Computed values

OFR2 gives Ga7P3As3Sb (R3m) (uniaxially strained by +2.4% along [0001], zero transverse strain) a calculated band-gap energy of 0.00 eV. GFN1-xTB (tight binding) predicts that In4As3Bi (Amm2) has a min. optical phonon freq. at Γ (imag. as negative) of -27.47 cm-1. HSE06 hybrid DFT predicts that Ta2AlC MAX phase has a calculated band-gap energy of 0.00 eV. Experimentally, it has a band gap of 0 eV (211 MAX phase, a metal, no gap). HSE06 hybrid DFT gives GaPO4 (I-4) a formation energy from the elements of -2.31 eV/atom. Experiment gives GaPO4 (trigonal, P3121) a formation enthalpy of -1413 kJ/mol. optB86b-vdW gives Ga2PSb (R3m) a volume per atom of 24.8 A^3/atom. DFT-LDA predicts that B1 AgCl has a calculated E_g^dir of 2.755 eV. Experimentally, it has a smallest direct gap of 5.15 eV. DFT (PBEsol) gives AgZn3InSe5 (P1) (with the lattice vectors of AgZn3InS5) an average nearest-neighbor distance ⟨d_NN⟩ of 2.354 Å and a mean Se-site bond distance (CN = 4) of 2.403 Å. DFT (PBEsol) predicts that Ta2RhCo (P4/mmm) has a formation energy from the elements of -0.30 eV/atom.